- a-InGaZnO4 at a low density of 4.75 g/cm³, Zn atom (bonded to 4 O; 3.41 Å from the defect) at an O vacancy holding one H (charge -1; as H on metal; the missing O was bonded to 2 In, 1 Ga and 1 Zn; nearest metals Ga at 1.7 Å, Zn at 2.6 Å, In at 2.6 Å, In at 3.0 Å and Zn at 3.4 Å): r²SCAN (remark: such values missed their lab check; a learned potential made the glass; it may ionize in a larger cell; metals trap two of the electrons, and in HSE06 such forms are almost never as stable as charge +1; includes a lasting rearrangement of the glass) C_Q(⁶⁷Zn) 19.4 MHz, asymmetry parameter of the nuclear quadrupole interaction 0.58
- quartz (SiO2) (P3221, #154), (B_Si + C_O) complex, charge -1, spin 1, about C1 symmetry: PBEsol on HSE06 geometries total boron spin population 0.01 electrons, total carbon spin population 1.60 electrons, total oxygen spin population 0.28 electrons, total silicon spin population 0.11 electrons